First-principles data

Compound	Space group	Theory	Formation energy per atom [eV per atom]
MgMo₂O₄	Fd-3m	r²SCAN+U	-2.2